Computed values

At the hybrid DFT (HSE06) level, the neutral N_i defect in MoW8 [I4/mmm] (27-atom supercell, W-rich conditions) (remark: doubtful: it includes the strain energy of another functional's geometry) shows a formation energy E_f of 1.59 eV.
According to hybrid DFT (HSE06), the (001) surface of ZrTi2V2N5 [I4/mmm] (10.6 Å film) has a work function φ of 3.04 eV.
At the hybrid DFT (HSE06) level, the neutral N_i defect in Zn3IrHf4 [Pmmm] (32-atom simulation cell) shows a DOS within ~0.4 eV of EF of 0.379 states/eV per atom.
According to hybrid DFT (HSE06), the Au_Pd defect (site 2 of 3) in AgPd4La2Si3 [P-4m2] (sublattice concentration 1/16) has a substitution energy E_sub of 0.82 eV.